Calculated properties

Q: What does CHGNet 0.3.0 (machine-learned potential) give for an atomically thin sheet of Ge<sub>2</sub>NCl (strained +1% along both in-plane axes) (remark: doubtful: it relaxed to a cell whose proportions differ from the given one's by over 8%)?
A: The elastic strain energy is 0.448 meV/atom and the average in-plane stress σ<sub>2D</sub> (+ tensile, − compressive) is 0.259 N/m.